{"compound": "gaseous AlH(NEtMe2)", "system": "name: (ethyldimethylamine)hydridoaluminium", "method": "ωB97M-V//ωB97X-D3(BJ)", "energy of the optimised cation relative to the vertically ionised molecule [eV]": -0.36}
{"compound": "gaseous SiH2(NCMe)", "system": "name: (acetonitrile)dihydridosilicon", "method": "ωB97M-V//ωB97X-D3(BJ)", "energy of the optimised cation relative to the vertically ionised molecule [eV]": -0.55}
{"compound": "gaseous SiCl2(OEt)", "system": "name: dichloro(ethoxo)silicon", "method": "ωB97M-V//ωB97X-D3(BJ)", "energy of the optimised cation relative to the vertically ionised molecule [eV]": -1.37, "ΔE_relax (anion, neutral geometry → anion geometry) [eV]": -1.23}
{"compound": "gaseous CH3CF2", "system": "name: 1,1-difluoroethyl radical", "method": "ωB97M-V//ωB97X-D3(BJ)", "energy of the optimised cation relative to the vertically ionised molecule [eV]": -1.47}
{"compound": "gaseous PFCl2", "system": "name: dichlorofluorophosphine", "method": "ωB97M-V//ωB97X-D3(BJ)", "energy of the optimised cation relative to the vertically ionised molecule [eV]": -0.67}
{"compound": "gaseous As(NH2)", "system": "name: amidoarsenic", "method": "ωB97M-V//ωB97X-D3(BJ)", "remark": "a ground state's spin is unsure", "energy of the optimised cation relative to the vertically ionised molecule [eV]": -0.35, "ΔE_relax (anion, neutral geometry → anion geometry) [eV]": -0.05}
{"compound": "gaseous ZnMe(OSiH3)", "system": "name: methyl(siloxo)zinc", "method": "ωB97M-V//ωB97X-D3(BJ)", "energy of the optimised cation relative to the vertically ionised molecule [eV]": -0.46}
{"compound": "gaseous SiCl2(SH)", "system": "name: dichloro(sulfanyl)silicon", "method": "ωB97M-V//ωB97X-D3(BJ)", "energy of the optimised cation relative to the vertically ionised molecule [eV]": -1.23, "ΔE_relax (anion, neutral geometry → anion geometry) [eV]": -0.98}